Computed values

| Formula | Space group | Method | Effective mass of electrons [m_e] |
|---|---|---|---|
| La2O2(CO3) | C2/c, monoclinic | DFT (r2SCAN) | 1.50 |
| In2O(TeO3)2 | C2/c, monoclinic | DFT (r2SCAN) | 1.30 |